PBEsol gives a neutral strontium vacancy in SrCaZn2Si2 [P-3m1] (supercell of 24 atoms) a DOS within ~0.4 eV of EF of 0.405 states/eV per atom.

MACE-MPA-0 (machine-learned potential) gives ScAl5N6 [P31m] a bulk modulus K of 163 GPa.

PBEsol predicts that a neutral Zr vacancy in Sc4ZrN4 [I4/m] (36-atom cell) has a DOS within ~0.4 eV of EF of 0.354 states/eV per atom.

HSE06 predicts that the (110) surface of ruthenia [P42/mnm] (6.3 Å thick film) has a DOS within ~0.2 eV of EF of 0.496 states/eV per atom.

vdW-DF3-opt2 gives the (101) surface of CuAl5 [P4/mmm] (5.4 Å thick film) a DOS within ~0.2 eV of EF of 0.491 states/eV per atom.

HSE06 gives zinc at the gallium position (site 2 of 2) in CaGa4O7 [C2/c] (on 1 of 8 sublattice sites) (remark: doubtful: it includes the strain energy of another functional's geometry) a substitutional energy of 4.00 eV.

HSE06@PBE predicts that the (001) surface of alpha-CsReO4 [I41/amd] (7.3 Å film) has a calculated band gap Eg of 6.00 eV.

HSE06 gives the (100) surface of Ca6ZnGa [I4/mmm] (7.8 Å film) a calculated band gap Eg of 0.00 eV.

r2SCAN gives the (001) surface of Hf5Bi4 [I4/m] (7.6 Å film) a DOS within ~0.2 eV of EF of 0.782 states/eV per atom.

HSE06 gives the (101) surface of Ba2La4As3N2 [I4/mmm] (14.3 Å thick film) a work function of 1.64 eV.

r2SCAN predicts that Rh2B [Pnma] has a DOS within ~0.4 eV of EF of 0.711 states/eV per atom.

PBEsol+D3(BJ) predicts that the (010) surface of In2Ga3P2Sb3 [Cm] (4.2 Å thick film) has a calculated Eg (direct) of 1.660 eV.

r²SCAN+D3(BJ) predicts that a neutral Se interstitial in La2SeF2Cl2 [R-3m] (28-atom cell, from the pure elements) has a defect formation energy of 2.13 eV.

PET-OMat-S (machine-learned potential) predicts that cesium at the barium position in Ba2Au3AgGa4 [C222] (on 1 of 6 sublattice sites) has a substitutional energy of 1.93 eV.

r2SCAN gives the (11-20) surface of CdZn4S2Se3 [R3m] (6.0 Å film) an electron affinity χ of 3.63 eV.

optB86b-vdW predicts that the (110) surface of Rh5InAl4 [P4/mmm] (8.4 Å thick film) has a DOS within ~0.2 eV of EF of 0.461 states/eV per atom.